First-principles data

An O atom (neighbours Ga at 1.86 Å (which has 4 O), Ga at 1.88 Å (4 O), Ga at 1.88 Å (4 O)) in a-InGaZnO4 (cooling rate 3 K/ps) (pristine, quenched model 3, 1 eV broadening, energies calibrated against the measured ZnO peak) was studied in r2SCAN with half a core hole (remark: not checked against measurements; a learned potential made the glass), where its σ_peak (O K-edge absorption, 1st of 3 peaks) equals 1.15 Mb, its oxygen K-edge photoabsorption cross section at peak 2 of 3 equals 1.58 Mb and its O K-edge NEXAFS cross section at the 3rd of 3 maxima equals 0.41 Mb.
Within r2SCAN with half a core hole, an O atom (of a hydroxyl; neighbours In at 2.20 Å (which has 6 O), In at 2.23 Å (6 O), In at 2.27 Å (5 O); H at 0.999 Å; 1.0 Å from the defect) at interstitial H (charge +1; as a hydroxyl; nearest metals In at 2.6 Å, In at 2.6 Å, In at 2.7 Å, Ga at 2.8 Å and Ga at 2.9 Å) in amorphous 3:1:2 indium-gallium-zinc oxide (spectrum broadened by 1 eV, photon energies calibrated using the experimental ZnO peak) (remark: not checked against measurements; a learned potential made the glass) is found to have a σ_peak (O K-edge absorption, 1st of 2 peaks) of 0.63 Mb and an oxygen K-edge photoabsorption cross section at peak 2 of 2 of 1.76 Mb.
An O atom (neighbours Zn at 1.98 Å (which has 4 O), In at 2.06 Å (5 O), In at 2.09 Å (6 O)) in amorphous 2:1:1 indium-gallium-zinc oxide (pristine, quenched model 2, 1 eV broadening, energies calibrated against the measured ZnO peak) was studied in LAK with a full core hole on r2SCAN geometries (remark: not checked against measurements; a learned potential made the glass), where its σ_peak (O K-edge absorption, 1st of 2 peaks) equals 0.87 Mb and its oxygen K-edge photoabsorption cross section at peak 2 of 2 equals 0.75 Mb.
Within r2SCAN with half a core hole, an O atom (neighbours Ga at 1.88 Å (which has 4 O), Ga at 1.93 Å (5 O), Zn at 1.93 Å (4 O)) in amorphous 1:3:2 indium-gallium-zinc oxide (pristine, quenched model 1, 1 eV broadening, energies calibrated against the measured ZnO peak) (remark: not checked against measurements; a learned potential made the glass) is found to have a σ_peak (O K-edge absorption, 1st of 2 peaks) of 1.35 Mb and an oxygen K-edge photoabsorption cross section at peak 2 of 2 of 0.51 Mb.
An O atom (neighbours Zn at 1.99 Å (which has 4 O), Ga at 2.10 Å (6 O), In at 2.16 Å (6 O), In at 2.23 Å (5 O)) in amorphous 4:1:1 indium-gallium-zinc oxide (pristine, quenched model 4, 1 eV broadening, energies calibrated against the measured ZnO peak) was studied in LAK with a full core hole on r2SCAN geometries (remark: not checked against measurements; a learned potential made the glass), where its σ_peak (O K-edge absorption, 1st of 2 peaks) equals 1.00 Mb and its oxygen K-edge photoabsorption cross section at peak 2 of 2 equals 0.68 Mb.